{"compound": "NaLi3Th2Se6", "space_group": "C2/m, #12", "method": "r2SCAN meta-GGA", "volume [Å³ per atom]": 24.9}